SmPdP (P63/mmc): theory against experiment

Lattice constant a
- experiment: 4.198 Å (Ni2In type)
- calculated, PBEsol: 4.129 Å

Lattice constant c
- experiment: 7.576 Å (Ni2In type)
- calculated, PBEsol: 7.921 Å